DFT results

1. KCd2InSe4 in No. 121, +3% isotropic strain within the (001) plane: MACE-MPA-0 (machine-learned potential) (remark: doubtful: it relaxed to a cell whose proportions differ from the given one's by over 8%) energy relative to the unstrained cell 1.809 meV/atom, mean in-plane stress, positive in tension 0.317 GPa
2. AuCrS2 in R-3m, +1% biaxial strain in the (10-10) plane: PBEsol net magnetic moment 0.00 μB per atom